DFT results

Q: What does r²SCAN give for AuSn₄InSb₄ (No. 3) (1.5 GPa) (remark: doubtful: this method may have relaxed the cell to another structure than the given one)?
A: The near-Fermi-level density of states (DOS, window half-width ≈ 0.2 eV) is 0.433 states/eV per atom.

Q: What does BEEF-vdW give for Si₉C₇ (No. 160) (0.5 GPa)?
A: The cell volume per atom is 11 Å³/atom.

Task: estimate the DD-RSH-CAM result for Ba₂GaNbO₆ (No. 123).
Answer: calculated smallest valence-to-conduction band gap at the same k-point 3.478 eV

Q: What does r2SCAN+SOC give for Ba₅Mg (No. 123)?
A: The calculated energy gap is 0.0 eV.